Crystal & Space group & Case & Method & Result & experiment \\
\hline
TiTa$_2$W & F$\bar{4}$3m, No. 216 & - & r²SCAN+rVV10 & average volume per atom 16.9 Å³/atom & - \\
Zr$_2$MoRu & Fm$\bar{3}$m, No. 225 & - & DFT (PBE) & crystallographic density D$_x$ 8.76 g/cm³; signed distance to the hull of all other phases (positive above) 104 meV atom⁻¹; cohesive energy 6.64 eV atom⁻¹; density of states at the Fermi energy 1.02 per eV per atom & - \\
VBe$_4$C$_3$ & P6$_3$/mmc, No. 194 & - & r2SCAN meta-GGA & E$_{form}$ -0.29 eV atom⁻¹ & - \\
ordered AgTe$_{1.5}$Se$_{0.5}$ & P$\bar{3}$m1, No. 164 & - & r²SCAN+rVV10, for the best-conducting or the mean polarisation & lowest plasmon energy (best-conducting or mean polarization) 16.05 eV & - \\
SrPtAs & I4$_1$md, No. 109 & - & linear response in PBEsol & EPC constant λ 0.45 & - \\
Sr$_3$Sn$_2$GeTe$_6$ & Pm, No. 6 & - & HSE06 hybrid DFT & calculated bandgap energy 1.12 eV & - \\
NaHfF$_5$ & Pnma, No. 62 & - & r2SCAN meta-GGA & crystallographic density D$_x$ 4.96 g/cm³; signed distance to the hull of all other phases (positive above) 17 meV atom⁻¹; cohesive energy 5.50 eV atom⁻¹ & - \\
WO$_2$ & P6$_3$/mmc, No. 194 & - & r²SCAN+U & E$_{form}$ -1.82 eV atom⁻¹ & WO2 (P21/c): formation enthalpy = -570 kJ/mol, or -1.97 eV/atom (298 K) \\
HfSnO4 & Pnc2 & - & a calculation of effective masses (r²SCAN on HSE06's structure, without spin-orbit coupling) & m$_h$* along the lightest direction 1.17 mₑ; hole effective mass in the heaviest direction 9.93 mₑ; VB1–VB2 splitting at the VBM 0.11 eV; smallest splitting between the lowest and next conduction bands near the conduction band minimum 2.14 eV; minimum energy spacing between the highest and second-highest valence bands near the band edge 0.03 eV & - \\
Sm$_2$VO$_4$(PO$_4$) & I$\bar{4}$m2, No. 119 & - & r2SCAN meta-GGA & E$_{form}$ -3.27 eV atom⁻¹ & - \\
KLi$_2$PS$_4$ & I$\bar{4}$2m, No. 121 & - & r2SCAN meta-GGA & electronic part of the relative permittivity at the r²SCAN level 3.84 & - \\
Cs$_4$PtAu$_3$ & C2/m, No. 12 & wavelength: 1064, thickness: 10 & DFT (PBEsol) & lowest plasma energy E$_p$ over electric-field directions 1.42 eV; optical reflectance for 1064 nm light 40 %; localized surface plasmon resonance quality factor −ε$_1$/ε$_2$ at 1064 nm 1.01; CIELAB lightness 60; a* (redness/greenness) 5; b* (yellowness/blueness) 2 & - \\